{"formula": "Br3 Cl1 Pd1 Tl2", "sg": "Amm2", "xc": "mBEEF", "computed minimum direct energy gap [eV]": 1.788}
{"formula": "Pb1 S1 Sn1 Te1 (110) surface", "sg": "P21/m", "case": "11.0-Å-thick slab", "xc": "GGA-PBEsol", "computed minimum direct energy gap [eV]": 0.695}
{"formula": "Mg1 N2 Zn2 (10-11) surface", "sg": "P-3m1", "case": "12.8-Å-thick slab", "xc": "HSE", "computed minimum direct energy gap [eV]": 1.286}
{"formula": "Pb5 S3 Se1 Te1", "sg": "Imm2", "xc": "HISS+SOC", "computed minimum direct energy gap [eV]": 0.227}
{"formula": "Nb1 O5 V1 (010) surface", "sg": "P21/m", "case": "7.4-Å-thick slab", "xc": "HSE", "computed minimum direct energy gap [eV]": 3.632}
{"formula": "Br1 Cl1 Pb1 (110) surface", "sg": "Pnma", "case": "5.9-Å-thick slab", "xc": "rev-vdW-DF2", "computed minimum direct energy gap [eV]": 3.485}
{"formula": "Ca3 Ge2 Sr1 (010) surface", "sg": "Pmc21", "case": "9.0-Å-thick slab", "xc": "HSE", "computed minimum direct energy gap [eV]": 0.397}
{"formula": "Ba1 Ca1 Sn1", "sg": "Pnma", "xc": "HSE03", "computed minimum direct energy gap [eV]": 0.576}
{"formula": "Ag2 As2 Ca1 Sr1 (11-20) surface", "sg": "P-3m1", "case": "8.9-Å-thick slab", "xc": "r²SCAN", "computed minimum direct energy gap [eV]": 0.368}
{"formula": "As1 Cs2 Tl1", "sg": "Amm2", "xc": "HSE", "computed minimum direct energy gap [eV]": 0.692}
{"formula": "Rh1 S1 Sb1 (001) surface", "sg": "P213", "case": "9.0-Å-thick slab", "xc": "HSE", "computed minimum direct energy gap [eV]": 0.842}
{"formula": "Re2SSe2Te", "sg": "P-1", "xc": "GW (G₀W₀@r2SCAN)", "computed minimum direct energy gap [eV]": 1.627}
{"formula": "As2 Na1 Pb2 Rb1 (11-20) surface", "sg": "P3m1", "case": "10.7-Å-thick slab", "xc": "GGA-PBEsol", "computed minimum direct energy gap [eV]": 0.245}
{"formula": "Be1 Hg5 Te6", "sg": "Cm", "xc": "HSEsol", "computed minimum direct energy gap [eV]": 0.361}
{"formula": "B2 Ga2 In1 Sb5 (11-20) surface", "sg": "R3m", "case": "8.2-Å-thick slab", "xc": "r²SCAN", "computed minimum direct energy gap [eV]": 0.575}
{"formula": "Cu1 Sb1 Se3 Sn1 (010) surface", "sg": "P21/m", "case": "4.0-Å-thick slab", "xc": "HSE", "computed minimum direct energy gap [eV]": 1.620}